Simulation summary

[hybrid DFT (HSE06)] tetragonal Hf3RhCu2 (P4/mmm, #123): density of states within about 0.2 eV of the Fermi energy = 0.766 states/eV per atom
[DFT (r2SCAN)] SrAg5In, (100) slab, ≈7-Å-thick layer: density of states within about 0.2 eV of the Fermi energy = 0.327 states/eV per atom
[optB88-vdW] trigonal YGaI (P-3m1, #164), freestanding sheet, 2-layer-thick film: density of states within about 0.2 eV of the Fermi energy = 0.160 states/eV per atom
[HSE12s] monoclinic Ta10Nb (C2/m, #12), (001) slab, t_film = 14.2 Å: density of states within about 0.2 eV of the Fermi energy = 0.980 states/eV per atom
[DFT (PBEsol)] monoclinic Sn2GeSi (Pm, #6): density of states within about 0.2 eV of the Fermi energy = 0.093 states/eV per atom, Hill shear modulus = 32.68 GPa, VRH-averaged elastic modulus E = 82.07 GPa, isotropic Poisson ratio (VRH) = 0.256, theoretical Vickers hardness (H_v, empirical model) = 4.935 GPa, isotropic aggregate V_P = 4.421 km s⁻¹
[hybrid DFT (HSE06)] monoclinic Pd5Au (C2/m, #12): density of states within about 0.2 eV of the Fermi energy = 1.227 states/eV per atom
[WC] tetragonal BaIr2GaSn (P4/nmm, #129), (100) slab, t_film = 4.4 Å (remark: doubtful): density of states within about 0.2 eV of the Fermi energy = 0.483 states/eV per atom
[DFT (PBEsol)] orthorhombic W2NiB2 (Immm, #71), (010) slab, t_film = 4.5 Å (remark: doubtful): density of states within about 0.2 eV of the Fermi energy = 0.190 states/eV per atom